{"compound": "Fe3Pt", "space_group": "#71", "method": "PET-OMat-S (machine-learned potential)", "formation energy [eV per atom]": -0.08}
{"compound": "BiCu2Sn", "space_group": "#156", "method": "PBEsol", "formation energy [eV per atom]": 0.02}
{"compound": "Gd2InLi2", "space_group": "#127", "method": "r2SCAN", "formation energy [eV per atom]": -0.21}
{"compound": "Ca3F18GeSn2", "space_group": "#155", "method": "PET-MAD-S 1.6 (machine-learned potential)", "formation energy [eV per atom]": -3.31}
{"compound": "BiInO3", "space_group": "Pcca", "method": "MS1", "formation energy [eV per atom]": -1.35}
{"compound": "Nb2Pd3Pt3", "space_group": "#47", "method": "SevenNet-0 (machine-learned potential)", "formation energy [eV per atom]": -0.57}
{"compound": "F6MgZn2", "space_group": "#162", "method": "vdW-DF-cx", "remark": "doubtful: it includes the strain energy of another functional's geometry", "formation energy [eV per atom]": -2.75}
{"compound": "Al5CoNbRu5", "space_group": "#119", "method": "rev-vdW-DF2", "remark": "doubtful: it includes the strain energy of another functional's geometry", "formation energy [eV per atom]": -0.62}
{"compound": "YSF (yttrium fluorosulfide)", "space_group": "#194", "method": "MS2", "remark": "doubtful: it includes the strain energy of another functional's geometry", "formation energy [eV per atom]": -3.11}
{"compound": "S6TaWZr", "space_group": "#8", "method": "rev-vdW-DF2", "formation energy [eV per atom]": -1.18}
{"compound": "SiC (silicon carbide)", "space_group": "#156", "method": "HSE06", "remark": "doubtful: it includes the strain energy of another functional's geometry", "formation energy [eV per atom]": -0.31, "measured": "SiC (cubic, beta, F-43m): formation enthalpy -65.3 kJ/mol (298.15 K)"}
{"compound": "CrCuPt2", "space_group": "#123", "method": "r2SCAN", "formation energy [eV per atom]": -0.36}
{"compound": "BiGe2O3", "space_group": "#12", "method": "SevenNet-0 (machine-learned potential)", "remark": "doubtful: it includes the strain energy of another functional's geometry", "formation energy [eV per atom]": -1.05}
{"compound": "Be5Fe", "space_group": "F-43m", "system": "spins ferromagnetic", "method": "PBEsol", "formation energy [eV per atom]": -0.09}
{"compound": "O4OsRb4", "space_group": "#12", "method": "LDA", "remark": "doubtful: it includes the strain energy of another functional's geometry", "formation energy [eV per atom]": -1.49}
{"compound": "MoNb2P5Ta2", "space_group": "#187", "system": "ordered, space group P-6m2, 7% unlike pairs", "method": "r2SCAN", "formation energy [eV per atom]": -0.97}
{"compound": "AgCo4Sn5", "space_group": "#123", "method": "PBEsol", "formation energy [eV per atom]": 0.10}
{"compound": "AsInPSb", "space_group": "#160", "method": "HSE06", "remark": "doubtful: it includes the strain energy of another functional's geometry", "formation energy [eV per atom]": 0.08}
{"compound": "Ge3SeTe2", "space_group": "P3m1", "method": "PET-OMAD-S (machine-learned potential)", "formation energy [eV per atom]": -0.14}
{"compound": "NaAlSTe", "space_group": "I212121", "method": "PET-OMat-S (machine-learned potential)", "formation energy [eV per atom]": -0.94}
{"compound": "LaZn3O4", "space_group": "Pm-3n", "method": "MS1", "remark": "doubtful: it includes the strain energy of another functional's geometry", "formation energy [eV per atom]": -1.69}
{"compound": "Bi2C4O16Rb6S", "space_group": "#203", "method": "MACE-MPA-0 (machine-learned potential)", "formation energy [eV per atom]": -1.69}
{"compound": "ordered PbZn1.5Hg0.5Te3", "space_group": "#12", "method": "vdW-DF-cx", "remark": "doubtful: it includes the strain energy of another functional's geometry", "formation energy [eV per atom]": -0.21}
{"compound": "GaLuO3", "space_group": "#221", "method": "PBEsol", "formation energy [eV per atom]": -2.43}